formula; space group; method; result
MgAu₆Zn; P4/mmm; DFT (r2SCAN); "nearest neighbours (Au–Au) 2.86 Å; nearest neighbours (Au–Zn) 2.86 Å; nearest neighbours (Mg–Au) 2.89 Å"
Li₄MgPt₂Zn; P4̄m2; DFT (r2SCAN); "reflectance (450 nm) 57 %; reflectance (550 nm) 72 %; reflectance (633 nm) 72 %; reflectance (650 nm) 73 %"
Mg2Pt2Zn; Immm; DFT (r2SCAN); "absorption of a small sphere in water (400 to 700 nm) 20 μm²/μm³; absorption of a small sphere in water (700 to 1350 nm) 8.6 μm²/μm³"
C₁₈H₂₈Br₂O₂; P1̄; r2SCAN+rVV10; "electron mass (at 9° from c) 3.2 m_e; electron mass (at 16° from the normal to the bc plane) 13 m_e"
AgSn2GeTe4; P2/m; r2SCAN+rVV10; "field gradient Vzz (Ag) 0.77 ×10²¹ V/m²; field gradient's asymmetry (Ag) 0.20; field gradient Vzz (Ge) -0.67 ×10²¹ V/m²; field gradient's asymmetry (Ge) 0.06; quadrupole coupling size (Ge) 3.18 MHz; highest NQR line (Ge) 0.530 MHz"
Gd₆NpO₁₂; R3̄; r2SCAN+U; "field gradient Vzz (Gd) -21.5 ×10²¹ V/m²; field gradient's asymmetry (Gd) 0.38; quadrupole coupling size (Gd) 659 MHz; highest NQR line (Gd) 337 MHz"
Pt₇Sn; Fm3̄m; DFT (r2SCAN); "mean Bader basin volume (Pt) 16.2 Å³; mean Bader basin volume (Sn) 13.1 Å³"
MnP₄O₁₁; P1̄; hybrid DFT (HSE06); computed least direct gap 5.25 eV
TlBiO₂; C2/c; r2SCAN+rVV10; "hole density of states mass 2.1 m_e; effective density of valence states at 300 K 7.6e+19 per cm³; distance to the next valence band 1.03 eV"
InGa₂NpCl₆; R3; r2SCAN+rVV10 shifted to the HSE06 gap; "onset of direct absorption at 1 per μm 3.42 eV; computed onset above band gap 0.10 eV; onset of direct absorption at 10 per μm 4.52 eV; direct absorption at 589 nm 0.00 per μm; efficiency of an ideal solar cell 0.5 μm thick by direct absorption 0.9 %"
Pd7AuSb2; I4/mmm; DFT (r2SCAN); computed band gap 0.00 eV
Lu₅Pt₃; P6₃/mcm; DFT (r2SCAN); "states at the Fermi level per eV per atom of its element (Lu 5d) 0.87; states at the Fermi level per eV per atom of its element (Lu 4f) 0.003; states at the Fermi level per eV per atom of its element (Pt 5d) 0.14"